Simulation summary

DFT-r2SCAN predicts that CoCu5S8 (R-3m, No. 166) has a formation enthalpy of -0.21 eV per atom.